Calculated properties

Rb3AuPb4 (Pmmn) by DFT (r2SCAN) => theoretical density 6.41 g/cm3, signed distance to the hull of all other phases (positive above) -36 meV per atom, cohesive energy per atom 2.48 eV atom⁻¹
KCl5 (Cm) by rev-vdW-DF2 => formation energy per atom -0.84 eV atom⁻¹